Calculated properties

crystal & symmetry & functional & shear modulus [GPa] & Young's modulus [GPa] \\
\hline
rhombohedral CaMgS$_{2}$ & R$\bar{3}$m & r2SCAN+rVV10 & 47 & 115 \\
Cu2BeSnTe4 & I-4 & r2SCAN meta-GGA & 27 & 70 \\
hexagonal GdPdAl & P$\bar{6}$2m & r2SCAN meta-GGA & 35 & 94 \\
Ga4SnC4 & P63mc & r2SCAN meta-GGA & 101 & 245 \\
orthorhombic Li$_{2}$NiSiO$_{4}$ & Pmn2$_{1}$ & r2SCAN+U & 52 & 133 \\
orthorhombic PtGe$_{2}$ & Pnnm & r2SCAN+rVV10 & 63 & 163 \\
tetragonal ScMnPt$_{2}$ & P4/mmm & r2SCAN meta-GGA & 71 & 185 \\
KCdGeAs₂ & P1̄, no. 2 & r2SCAN+rVV10 & 18 & 46 \\
MgZr2N3 & Pnma & r2SCAN meta-GGA & 168 & 405 \\
tetragonal CsRbS & P4/nmm & r2SCAN+rVV10 & 7 & 19 \\
BeIn2Se4 & I-42m & r2SCAN meta-GGA & 22 & 56 \\
orthorhombic Ca$_{3}$In$_{2}$O$_{6}$ & Pbam & r2SCAN meta-GGA & 54 & 139 \\
tetragonal WPt & P4/mmm & r2SCAN meta-GGA & 158 & 406 \\
cubic Rh$_{7}$As & Fm$\bar{3}$m & r2SCAN meta-GGA & 128 & 329 \\
Hf2TcSi2 & P4/mbm & r2SCAN meta-GGA & 110 & 274 \\
cubic La$_{3}$MgO & Pm$\bar{3}$m & r2SCAN+rVV10 & 35 & 88 \\
Ca3Co16MnO32 & P1 & r2SCAN+U & 57 & 144 \\
Ba2NiSi3 & P-62m & r2SCAN meta-GGA & 32 & 80 \\
PrRh₂Zn₄ & P4₂/mnm, no. 136 & r2SCAN meta-GGA & 26 & 73 \\
spinel CdIn$_{2}$Se$_{4}$ & - & r2SCAN+rVV10 & 19 & 51 \\
tetragonal K$_{3}$Nb(O$_{2}$)$_{4}$ & I$\bar{4}$2m & r2SCAN+rVV10 & 21 & 54 \\
cubic Hf$_{6}$Fe$_{16}$Si$_{7}$ & Fm$\bar{3}$m & r2SCAN meta-GGA & 69 & 182 \\
tetragonal MgHg$_{2}$ & I4/mmm & DFT (PBEsol) & 15 & 42 \\
trigonal PrIrCl & P$\bar{3}$m1 & r2SCAN+D4 & 16 & 44 \\
Ta3MnFe8 & P3m1 & r2SCAN meta-GGA & 105 & 264 \\
Cu₂MgSeSiTe₃ & Cm & r2SCAN+rVV10 & 23 & 61 \\
DyGaAl & P-6m2 & r2SCAN meta-GGA & 60 & 143 \\
hexagonal Th$_{5}$Pb$_{3}$Ge & P6$_{3}$/mcm & r2SCAN meta-GGA & 46 & 115 \\
triclinic BiTeSe$_{3}$ & P1 & r2SCAN+rVV10 & 8 & 22 \\
Lu12CoTa3O28 & P1 & r2SCAN meta-GGA & 89 & 225 \\
monoclinic Ti$_{15}$VSi$_{16}$ & Cm & r2SCAN meta-GGA & 106 & 260 \\
cubic TiV$_{3}$N$_{4}$ & Pm$\bar{3}$m & r2SCAN meta-GGA & 160 & 404 \\